Simulation summary

* bare Al(111), reaction N2H4 → NH2* + NH2* (dissociative adsorption), 1.10 nm² cell: r2SCAN+rVV10 (remark: a structure isn't fully relaxed) N-N distance at the transition state (a bond that the reaction breaks) 1.75 Å, lower bound on the transition state's imaginary frequency 704 cm-1